Computed values

Mn2Ge2O7 [#12]; r2SCAN+U; rate of change of the band gap with pressure: 7.4 meV/GPa; calculated change in band gap per unit volumetric strain: -0.95 eV; calculated direct band gap deformation potential ∂E_g,dir/∂ln V: -0.57 eV; logarithmic derivative of the magnetic moment with respect to volume: 0.21; bulk modulus: 128 GPa
SrPd2As2 [#123]; DFT (r2SCAN); shortest Pd–As distance: 2.57 Å; shortest Sr–As distance: 3.32 Å